Calculated properties

compound	space group	theory	result
IrRuLiSi	F-43m	r²SCAN	first-neighbor distance r(Li–Ir) 2.50 angstrom; first-neighbor distance r(Li–Ru) 2.50 angstrom; first-neighbor distance r(Ru–Si) 2.50 angstrom
TbSm3O6	R-3	r²SCAN	first-neighbor distance r(Tb–O) 2.26 angstrom; first-neighbor distance r(Sm–O) 2.28 angstrom